DFT results

1. BaAgZn2Ga (space group No. 44), at 3 GPa: HSEsol+SOC volume 21.1 Å³/atom